DFT results

Q: What does GGA-PBEsol give for InGa2B2Sb5 (No. 160) (under an applied pressure of 1.5 GPa)?
A: The lowest optical phonon at the zone centre (negative if imaginary) is 23.94 cm⁻¹.

Task: estimate the r²SCAN result for In3AlP3As (No. 8).
Answer: lowest optical phonon at the zone centre (negative if imaginary) 52.40 cm⁻¹